First-principles data

NbIBr (F4̄3m), (100) surface plane by HSE06, with the vacuum from r2SCAN => ionization energy I from DFT-HSE06 4.91 eV, HSE06 electron affinity 2.82 eV